Computed values

| Compound | System | Method | Remark | Result |
|---|---|---|---|---|
| amorphous Si2N2O terminated with 1.7 NH2, 3.4 OH and 3.4 NH groups per nm² | etch step (*NH)2(*O)SiF + HF(g) + H2O(g) → (*NH)(*O)SiF2 + *NH2 + H2O(g) (HF breaking the Si-N back bond, with H2O as the proton's relay), at the Si that starts bonded to F at 1.59, O at 1.64, N at 1.69 and N at 1.71 Å, whose 1.71 Å bond breaks, 1.18 nm² cell | r²SCAN+rVV10 | its edge-sharing tetrahedra may be unusually reactive; one patch of a glass that a learned potential made; one site of one small amorphous model; the surface is metastable, as it has a lower form | highest occupied level of the slab (after the step, with any gaseous product gone, relative to vacuum) -5.51 eV; lowest unoccupied level of the slab (after the step, with any gaseous product gone, relative to vacuum) -1.11 eV; change in the cell's outward dipole (after the step, with any gaseous product gone, from the surface before the step) 0.02 e Å |
| clean TiO2 anatase (101) | etch step CH2F2(g) → CH2F (on 1 O and 1 Ti) + F (on 1 Ti) (CH2F2 breaking its C-F bond), 1.16 nm² cell | r²SCAN+rVV10 | - | highest occupied level of the slab (before the step, relative to vacuum) -7.85 eV; lowest unoccupied level of the slab (before the step, relative to vacuum) -4.97 eV; change in the cell's outward dipole (at the transition state, from the surface before the step) 0.14 e Å |
| methylated amorphous SiO2 (a model of SiOCH), with 2.8 Si-CH3 and 1.4 OH per nm² | full inhibitor layer of acetylacetone (enol) (bound by Hacac + OH* → C5H7O2* + H2O), 1.45 nm² cell, 0.7 molecules per nm² | r²SCAN+rVV10 | another form might fill its gaps; one patch of a glass that a learned potential made; the slab may have a lower form; this layer may not form | highest occupied level of the slab (relative to vacuum) -6.47 eV; lowest unoccupied level of the slab (relative to vacuum) -2.59 eV |
| clean Si(001)-2×1, strained by −1.5% in its plane | neutral C atom on Si's site, 2.29 nm² cell | r²SCAN+rVV10 | its k-points omit Γ, so the gap may be too wide | highest occupied level of the slab (with C in the sixth atomic layer, relative to vacuum) -5.32 eV; lowest unoccupied level of the slab (with C in the sixth atomic layer, relative to vacuum) -4.68 eV; highest occupied level of the slab (with C in the ninth atomic layer, relative to vacuum) -5.33 eV; lowest unoccupied level of the slab (with C in the ninth atomic layer, relative to vacuum) -4.69 eV |
| amorphous HfO2 surface with an OH density of 6.7 nm⁻² | inhibitor layer of aniline (bound by aniline + OH* → C6H6N* + H2O), 1.19 nm² cell, 0.8 molecules per nm² | r²SCAN+rVV10 | one patch of a glass that a learned potential made | highest occupied level of the slab (relative to vacuum) -4.82 eV; lowest unoccupied level of the slab (relative to vacuum) -1.47 eV |
| F-substituted monolayer MoS2 with 8.6 S atoms per nm² replaced | 1.40 nm² cell | HSE06//r²SCAN+rVV10 | a rebuilt layer, which a real surface needn't reach | highest occupied level of the slab (relative to vacuum) -6.05 eV; lowest unoccupied level of the slab (relative to vacuum) -4.80 eV |
| amorphous Al2O3 with 7.2 OH per nm² | full inhibitor layer of butylsilane (bound by SiH3(nBu) + H* → SiC4H11* + H2), 1.11 nm² cell, 2.7 molecules per nm² | r²SCAN+rVV10 | one patch of a glass that a learned potential made; sensitive to the site; the slab has a lower form | highest occupied level of the slab (relative to vacuum) -6.64 eV; lowest unoccupied level of the slab (relative to vacuum) -2.29 eV |
| Si(100)-(2×1), with one H on each dimer atom | etch step (*Si)2(*SiH)SnH + F2(g) → (*Si)(*SiH)SnHF + *SiF (F2 breaking the Sn-Si back bond; Sn in place of the reacting Si atom), 1.18 nm² cell | r²SCAN+rVV10 | its k-points omit Γ, so the gap may be too wide | highest occupied level of the slab (before the step, relative to vacuum) -5.16 eV; lowest unoccupied level of the slab (before the step, relative to vacuum) -3.50 eV; highest occupied level of the slab (after the step, with any gaseous product gone, relative to vacuum) -5.52 eV; lowest unoccupied level of the slab (after the step, with any gaseous product gone, relative to vacuum) -3.68 eV |
| β-Si3N4(0001) with a mixed termination of 6.0 OH nm⁻² and 6.0 NH nm⁻² | etch step (*N)2SiF2 + H2O(g) → (*N)SiF2(OH) + *NH (H2O breaking the Si-N back bond; once the site has reacted with 1 HF; the site also has a dative bond to *NH2), 1.50 nm² cell | r²SCAN+rVV10 | one edge is a state of the slab's back; the surface is metastable, as it has a lower form | highest occupied level of the slab (before the step, relative to vacuum) -6.40 eV; lowest unoccupied level of the slab (before the step, relative to vacuum) -1.81 eV |
| Ge(111), H-capped at every top Ge atom, with I in place of 0.8 H per nm² | 1.25 nm² cell | HSE06//r²SCAN+rVV10 | r2SCAN+rVV10 missed its lab check on level shifts | highest occupied level of the slab (relative to vacuum) -4.97 eV; lowest unoccupied level of the slab (relative to vacuum) -3.80 eV |
| CuI(110) | 1.52 nm² cell | r²SCAN+rVV10 | - | highest occupied level of the slab (relative to vacuum) -5.01 eV; lowest unoccupied level of the slab (relative to vacuum) -2.44 eV |
| hydroxylated (0001) surface of wurtzite ZnO with 5.6 bridging OH groups per nm² | 1.08 nm² cell | HSE06-D3(BJ)//r²SCAN+rVV10 | the polar slab has an unscreened field | highest occupied level of the slab (relative to vacuum) -4.99 eV; lowest unoccupied level of the slab (relative to vacuum) -2.13 eV |
| fluorinated rutile SnO2(110), with 4.7 terminal F and 4.7 bridging F per nm² | etch step *SnF + HF(g) → *SnF-F + H (on 1 O) (HF splitting its H-F bond), 1.29 nm² cell | r²SCAN+rVV10 | sensitive to the slab's thickness | highest occupied level of the slab (before the step, relative to vacuum) -9.97 eV; lowest unoccupied level of the slab (before the step, relative to vacuum) -7.81 eV; change in the cell's outward dipole (at the transition state, from the surface before the step) 0.19 e Å |
| AlN(10-10), with one F on each top Al and one H on each top N | etch step *AlF + *NH + HF(g) + HF(g) → *AlF-F + *NH-H + HF(g) (HF splitting its H-F bond over AlF and NH, with a second HF as the proton's relay), 0.93 nm² cell | r²SCAN+rVV10 | - | highest occupied level of the slab (after the step, with any gaseous product gone, relative to vacuum) -8.41 eV; lowest unoccupied level of the slab (after the step, with any gaseous product gone, relative to vacuum) -3.18 eV; change in the cell's outward dipole (after the step, with any gaseous product gone, from the surface before the step) 0.07 e Å |
| adsorbate-free CoO(100) | 1.42 nm² cell | HSE06-D3(BJ)//r²SCAN+rVV10 | - | highest occupied level of the slab (relative to vacuum) -5.07 eV; lowest unoccupied level of the slab (relative to vacuum) -1.96 eV |
| pristine AlN(11-20) | neutral In atom on Al's site, 1.07 nm² cell | r²SCAN+rVV10 | its k-points omit Γ, so the gap may be too wide | highest occupied level of the slab (with In in the third atomic layer, relative to vacuum) -6.08 eV; lowest unoccupied level of the slab (with In in the third atomic layer, relative to vacuum) -2.09 eV; highest occupied level of the slab (with In in the fourth atomic layer, relative to vacuum) -6.10 eV; lowest unoccupied level of the slab (with In in the fourth atomic layer, relative to vacuum) -2.10 eV |